DFT results

HfPtSe$_{4}$ (space group C2/m, monoclinic), (100) in-plane biaxial strain of -1.6% / rev-vdW-DF2 / electronic density of states near the Fermi level (within about 0.2 eV) 0.156 states/eV per atom / total energy per atom referenced to zero strain 4.337 meV per atom / mean biaxial stress (tension positive) -1.787 GPa
TiGe (space group R-3m), on the lattice of PbGe / rev-vdW-DF2 / electronic density of states near the Fermi level (within about 0.2 eV) 1.279 states/eV per atom / mean carrier speed at the Fermi energy 2.610 10⁵ m/s / spin polarization near E$_{F}$ 30.64 % / largest single-site spin moment (m$_{max}$) 0.733 Bohr magnetons
D03-ordered Fe$_{3}$Al, at a pressure of 2.5 GPa / PBEsol (remark: doubtful: the average over energy may be far from the value at the Fermi level itself, and can even change the other way) / electronic density of states near the Fermi level (within about 0.2 eV) 0.894 states/eV per atom / spin polarization near E$_{F}$ -29.86 %
VMnAg$_{5}$ (space group Cm, monoclinic), under +2.25% shear between [010] and [001] / PBEsol (remark: not the ground state) / electronic density of states near the Fermi level (within about 0.2 eV) 0.786 states/eV per atom / spin polarization near E$_{F}$ 48.51 % / largest single-site spin moment (m$_{max}$) 3.914 Bohr magnetons / total energy per atom referenced to zero strain 1.879 meV per atom / σ$_{shear}$ 1.666 GPa
Nb$_{2}$CO$_{2}$, two-dimensional (2D) nanosheet, biaxially strained in plane by +1% / PBEsol / electronic density of states near the Fermi level (within about 0.2 eV) 0.197 states/eV per atom / total energy per atom referenced to zero strain 3.692 meV per atom / mean in-plane 2D stress (positive = tensile) 3.784 N/m
Ni$_{3}$Ag$_{3}$Bi$_{2}$ (space group Pm, monoclinic), in the unit cell of Ni$_{3}$Ag$_{3}$Sn$_{2}$ / PBEsol / electronic density of states near the Fermi level (within about 0.2 eV) 0.465 states/eV per atom
YGe$_{3}$ (space group Cmcm, orthorhombic), (001) in-plane biaxial strain of -1% / r2SCAN / electronic density of states near the Fermi level (within about 0.2 eV) 0.290 states/eV per atom / total energy per atom referenced to zero strain 2.056 meV per atom / mean biaxial stress (tension positive) -1.592 GPa
MnP-type NiSi (space group Pnma, orthorhombic), under +4.5% shear between [010] and [100] / LDA / electronic density of states near the Fermi level (within about 0.2 eV) 0.256 states/eV per atom / total energy per atom referenced to zero strain 10.75 meV per atom / σ$_{shear}$ 6.600 GPa